Simulation summary

| Crystal | System | Theory | Kinetic energy of the AlF along the normal (at 16.17 fs) [eV] | Kinetic energy of the AlF along the normal (at 33.45 fs) [eV] | Kinetic energy of the AlF along the normal (at 52.62 fs) [eV] | Kinetic energy of the AlF along the normal (at 75.51 fs) [eV] | Kinetic energy of the AlF along the normal (at 108.2 fs) [eV] | Kinetic energy of the AlF along the normal (at 157.23 fs) [eV] |
|---|---|---|---|---|---|---|---|---|
| initially bare Al(111), then modified (added F: 1.2 per nm²) | recoil ejection of AlF from the surface, kick along the outward normal to the group AlF as a whole, which has 6 Al-Al bonds to the surface and whose Al lies 1.69 Å below the highest atom, 0.83 nm² cell at 0 K, one trajectory after a recoil of 2.57 eV | r2SCAN molecular dynamics | 2.45 | 1.99 | 1.33 | 0.74 | 0.35 | 0.18 |